First-principles data

[PBEsol on HSE06 geometries] wurtzite AlN (P63mc), pair made of a Ge-for-Al substitution and a Ca-for-Al substitution (GeAl–CaAl), charge +1, spin 1/2, about C1 symmetry, nucleus: Al with 4 N at 1.86 to 1.90 Å, 1.9 Å from the atom with the most spin, the higher in isotropic coupling's size of 2 such (remark: the isotropic part lacks core polarization): isotropic ²⁷Al hyperfine coupling a = -19.9 MHz, axial ²⁷Al hyperfine coupling b (A∥ = a + 2b) = 0.47 MHz